HISS predicts that the (112̄0) surface of hexagonal SrNiCuSi [P6̄m2] (8.1 Å film) has a theoretical band gap of 0.00 eV.
PBEsol gives oP10-CrB₄ a theoretical band gap of 0.00 eV.
HSE06 predicts that the (112̄0) surface of rhombohedral VZrCN [R3̄m] (7.7 Å film) has a theoretical band gap of 0.00 eV.
HSE06 gives CuSnBi [F-43m] a theoretical band gap of 0.00 eV.
BEEF-vdW predicts that the (100) surface of tetragonal CrFe₃Ir₄ [I4/mmm] (9.3 Å film) (remark: doubtful) has a theoretical band gap of 0.00 eV.
vdW-DF-cx gives monoclinic Mg₄CdHg₅Te₁₀ [C2] a theoretical band gap of 0.70 eV.
vdW-DF-cx gives Cd3S2Te [P3m1] a theoretical band gap of 0.00 eV.
HSE06 predicts that trigonal HgGeSe [P3m1] has a theoretical band gap of 0.00 eV.
HSE06 gives the (010) surface of monoclinic Sr₂ZnGa₂ [C2/m] (9.4 Å film) a theoretical band gap of 0.00 eV.
LDA predicts that the (010) surface of monoclinic MgCdSSe [Cm] (10.4 Å film) has a theoretical band gap of 1.95 eV.
TM gives orthorhombic YSc₃As₄ [Cmmm] a theoretical band gap of 0.00 eV.
BEEF-vdW predicts that the (010) surface of monoclinic Pb₅CdS₆ [C2/m] (18.5 Å film) has a theoretical band gap of 0.79 eV.